Computed values

1. TcK₄O₅ (I4): r²SCAN magnetisation μ_0M 0.067 T